Q: What does GFN1-xTB (tight binding) give for WMoS2Se2 (space group P-6m2)?
A: The cell volume per atom is 18.2 Å3/atom.

Task: estimate the MACE-MPA-0 (machine-learned potential) result for AgBO2 (space group I-42d).
Answer: cell volume per atom 9.5 Å3/atom